According to HSE06, the Bi adatom defect in free-standing monolayer phosphorene (remark: not checked against measurements) has a formation energy in the neutral charge state (μ_Bi from bulk Bi) of 1.97 eV.
According to r²SCAN, the O–Ge complex (O_i–Ge_Si) in β-Si3N4 (defect charge of 0) has a net atomic charge from Bader analysis for one N atom 2.8 Å from the center of the defect of -2.32 e, a Bader charge of one N atom 2.9 Å from the defect center (lower value of the 2 types at that distance) of -2.32 e, a q_Bader(N) for one atom 2.9 Å from the defect center (higher of 2 distinct values at this distance) of -2.09 e, an avg. Bader charge (2 N sites, 3.5 Å from defect center) of -2.33 e, a net atomic charge from Bader analysis for one Si atom 3.8 Å from the center of the defect of 3.11 e and a net atomic charge from Bader analysis for one N atom 3.9 Å from the center of the defect of -2.31 e.
According to PBEsol, V_Rh on RhAl(111) (CsCl prototype, Al termination) (most stable bulk-truncated termination) (remark: the same calculation in r2SCAN missed its lab check on pure metals' adatoms; this ideal face wouldn't be stable in equilibrium) has a diffusion barrier E_m of 2.54 eV and an E_f + E_m, stoichiometric, 300 °C of 3.17 eV.
According to scalar-relativistic r2SCAN, the Co + Lu system (two neutral atoms in free space) (lowest electronic state obtained, classical binary collision, repulsive part of the potential only, energy in the centre-of-mass frame) (remark: not checked against measurements) has a momentum-transfer cross section at 100 eV of 3.81 Å², a momentum-transfer cross section at 300 eV of 2.54 Å², a momentum-transfer cross section at 1000 eV of 1.51 Å² and a momentum-transfer cross section at 3000 eV of 0.843 Å².